Cu4BiSb3S8 [Pm] was studied in r2SCAN, where its E_mix (ref. CuBiS2 and CuSbS2, both Pnma) equals 1.288 meV atom⁻¹.